Simulation summary

* orthorhombic Ta2Nb2C2TeS (Pmm2, No. 25): PBEsol density of states within about 0.2 eV of the Fermi level 0.382 states/eV per atom